First-principles data

crystal	space group	theory	remark	result
hcp Pd	P63/mmc	GGA-PBEsol	-	electronic density of states near the Fermi level (within about 0.2 eV) 2.307 states/eV per atom; average Fermi velocity 2.507 10⁵ m/s
1T-stannic selenide	P$\bar{3}$m1	PBE+D3(BJ)	without LO-TO splitting	top zone-centre optical mode 240 cm⁻¹